{"formula": "Sc3As2S", "sg": "Immm", "xc": "TPSS", "mean density of states in a window of roughly ±0.2 eV centred on EF [states/eV per atom]": 0.297}
{"formula": "ZnAgSc2Ba", "sg": "I4mm, tetragonal", "xc": "LDA", "mean density of states in a window of roughly ±0.2 eV centred on EF [states/eV per atom]": 1.268}
{"formula": "In6Hf", "sg": "Fm-3m, cubic", "xc": "HSE06", "mean density of states in a window of roughly ±0.2 eV centred on EF [states/eV per atom]": 0.402}
{"formula": "SrIrGe2", "sg": "R-3m", "case": "on the lattice of SrNiGe2", "xc": "BEEF-vdW", "mean density of states in a window of roughly ±0.2 eV centred on EF [states/eV per atom]": 0.508, "⟨vF⟩ [10⁵ m/s]": 4.633}
{"formula": "Au6ZrSc", "sg": "P4/mmm, tetragonal", "case": "in the unit cell of ScZrRh6", "xc": "HSE12", "mean density of states in a window of roughly ±0.2 eV centred on EF [states/eV per atom]": 0.542}
{"formula": "Al4RhIr", "sg": "C2/m, monoclinic", "xc": "r2SCAN", "mean density of states in a window of roughly ±0.2 eV centred on EF [states/eV per atom]": 0.197, "Drude plasma energy ħω_p averaged over directions [eV]": 4.608, "⟨ρλ⟩ (orientational average) [10⁻¹⁶ Ω m²]": 18.87}
{"formula": "TaIrCu", "sg": "Cmcm", "xc": "HSE06", "mean density of states in a window of roughly ±0.2 eV centred on EF [states/eV per atom]": 0.284, "Voigt–Reuss–Hill shear modulus [GPa]": 97.97, "Hill-averaged Young's modulus [GPa]": 258.8, "νH": 0.321, "longitudinal wave velocity of the polycrystalline aggregate [km/s]": 4.824, "shear sound speed (polycrystalline) [km/s]": 2.479}
{"formula": "InCuTiZr", "sg": "P4mm, tetragonal", "xc": "rSCAN", "mean density of states in a window of roughly ±0.2 eV centred on EF [states/eV per atom]": 0.781}
{"formula": "LaCuO", "sg": "P4/nmm", "case": "on the lattice of LaAuO", "xc": "HISS", "mean density of states in a window of roughly ±0.2 eV centred on EF [states/eV per atom]": 0.178}
{"formula": "VRh", "sg": "Cmmm", "xc": "HSE06", "mean density of states in a window of roughly ±0.2 eV centred on EF [states/eV per atom]": 0.268, "⟨vF⟩ [10⁵ m/s]": 4.700}
{"formula": "Mo4Ti", "sg": "R-3m, rhombohedral", "case": "in the unit cell of CrMo4", "xc": "PBEsol+SOC", "mean density of states in a window of roughly ±0.2 eV centred on EF [states/eV per atom]": 0.533}
{"formula": "InSc2La", "sg": "P4/mmm, tetragonal", "xc": "PBEsol", "mean density of states in a window of roughly ±0.2 eV centred on EF [states/eV per atom]": 0.942, "⟨vF⟩ [10⁵ m/s]": 2.940}
{"formula": "Ga2AuLa", "sg": "R-3m, rhombohedral", "case": "-1.5% (0001) biaxial strain", "xc": "MS-PBEl", "mean density of states in a window of roughly ±0.2 eV centred on EF [states/eV per atom]": 0.472, "⟨vF⟩ [10⁵ m/s]": 5.731, "energy difference ΔE with respect to the unstrained lattice [meV/atom]": 4.692, "mean in-plane normal stress in the tension-positive convention [GPa]": -2.718}
{"formula": "Al3Cu4Mo", "sg": "P4/mmm, tetragonal", "xc": "mTASK", "mean density of states in a window of roughly ±0.2 eV centred on EF [states/eV per atom]": 0.446}
{"formula": "WV3N4", "sg": "Pmm2", "xc": "LDA+SOC", "mean density of states in a window of roughly ±0.2 eV centred on EF [states/eV per atom]": 0.332}
{"formula": "ZrTi3Si4", "sg": "Pm", "xc": "r2SCAN", "mean density of states in a window of roughly ±0.2 eV centred on EF [states/eV per atom]": 0.279}
{"formula": "PdPtMgSi", "sg": "F-43m, cubic", "xc": "r²SCAN+SOC", "mean density of states in a window of roughly ±0.2 eV centred on EF [states/eV per atom]": 0.373, "⟨vF⟩ [10⁵ m/s]": 8.387}
{"formula": "PtLaGe", "sg": "I41md, tetragonal", "xc": "r2SCAN", "mean density of states in a window of roughly ±0.2 eV centred on EF [states/eV per atom]": 0.564, "Drude plasma energy ħω_p averaged over directions [eV]": 3.011, "ab-plane unscreened plasma frequency [eV]": 3.201, "Drude plasma energy ħω_p along the c axis [eV]": 2.591, "⟨ρλ⟩ (orientational average) [10⁻¹⁶ Ω m²]": 22.43, "ab-plane ρ × λ [10⁻¹⁶ Ω m²]": 19.69}
{"formula": "AgBaO2", "sg": "Cmcm, orthorhombic", "case": "in the unit cell of BaRhO2", "xc": "mBEEF", "mean density of states in a window of roughly ±0.2 eV centred on EF [states/eV per atom]": 0.577}
{"formula": "PdTa3", "sg": "Pm-3n, cubic", "xc": "PBEsol", "mean density of states in a window of roughly ±0.2 eV centred on EF [states/eV per atom]": 1.066, "Voigt–Reuss–Hill shear modulus [GPa]": 92.63, "Hill-averaged Young's modulus [GPa]": 244.3, "C11 [GPa]": 430.8, "C12 [GPa]": 121.8, "C44 [GPa]": 64.91}
{"formula": "Zr2MoPt", "sg": "Fm-3m", "xc": "r2SCAN", "mean density of states in a window of roughly ±0.2 eV centred on EF [states/eV per atom]": 0.380, "⟨vF⟩ [10⁵ m/s]": 4.416}
{"formula": "ScCoAl5", "sg": "P4/mmm", "xc": "PBEsol", "mean density of states in a window of roughly ±0.2 eV centred on EF [states/eV per atom]": 0.319, "Voigt–Reuss–Hill shear modulus [GPa]": 76.42, "Hill-averaged Young's modulus [GPa]": 185.0, "C11 [GPa]": 217.2, "C12 [GPa]": 45.94, "C13 [GPa]": 54.50}
{"formula": "Lu2PdAg", "sg": "P4/mmm", "xc": "MS1", "mean density of states in a window of roughly ±0.2 eV centred on EF [states/eV per atom]": 0.612}
{"formula": "In3BNSb3", "sg": "R3m, rhombohedral", "xc": "r2SCAN", "mean density of states in a window of roughly ±0.2 eV centred on EF [states/eV per atom]": 0.244}
{"formula": "W3Te", "sg": "Pm-3n, cubic", "case": "in the unit cell of Nb3Te", "xc": "r2SCAN", "mean density of states in a window of roughly ±0.2 eV centred on EF [states/eV per atom]": 0.635}
{"formula": "Al2Ga2N3P", "sg": "P3m1, trigonal", "case": "in the unit cell of In2Al2N3P", "xc": "LDA", "mean density of states in a window of roughly ±0.2 eV centred on EF [states/eV per atom]": 0.111}
{"formula": "tantalum diselenide", "sg": "R-3m, rhombohedral", "xc": "revTPSS", "mean density of states in a window of roughly ±0.2 eV centred on EF [states/eV per atom]": 0.544, "⟨vF⟩ [10⁵ m/s]": 4.954}
{"formula": "GdSrO4", "sg": "Cm, monoclinic", "case": "in the unit cell of SrLaO4", "xc": "LDA+U", "remark": "doubtful: the cells may be in different spin or electronic states, so their differences needn't come from the stated change", "mean density of states in a window of roughly ±0.2 eV centred on EF [states/eV per atom]": 0.504}
{"formula": "NiZnY2B2N2", "sg": "P-4m2, tetragonal", "xc": "HISS", "mean density of states in a window of roughly ±0.2 eV centred on EF [states/eV per atom]": 0.255}
{"formula": "MgNi2Al", "sg": "P4/mmm", "xc": "mBEEF", "mean density of states in a window of roughly ±0.2 eV centred on EF [states/eV per atom]": 0.492, "⟨vF⟩ [10⁵ m/s]": 4.983}
{"formula": "Cu2MoTi3", "sg": "P-3m1, trigonal", "xc": "rev-vdW-DF2", "mean density of states in a window of roughly ±0.2 eV centred on EF [states/eV per atom]": 1.106}
{"formula": "TaZrC2", "sg": "R-3m, rhombohedral", "xc": "r²SCAN-L", "mean density of states in a window of roughly ±0.2 eV centred on EF [states/eV per atom]": 0.287, "⟨vF⟩ [10⁵ m/s]": 7.208}